First-principles data

1. Mg2SiO4 (space group No. 164), external pressure of 7.5 GPa: r²SCAN ΔH relative to Pnma 69.25 meV atom⁻¹